First-principles data

Compound & Space group & System & Functional & Result \\
\hline
IrFe$_{3}$ & R-3m & (0001) face, film 3.4 angstroms in thickness & PBEsol+DMFT & calculated band gap 0.00 eV \\
SrCaO2 & P4/mmm & (110) surface, 17.4 Å film & HSE06 hybrid DFT & ionization potential 4.47 eV \\
Na2TaNbO6 & R3 & - & r2SCAN meta-GGA & highest zone-centre vibration of the computed cell 933.9 cm⁻¹; energy of mixing from NaTaO3 and NaNbO3 in the R3c structure 2.405 meV/atom \\
Pt$_{2}$TeSCl$_{4}$ & P1 & - & rev-vdW-DF2 & bulk modulus 24 GPa \\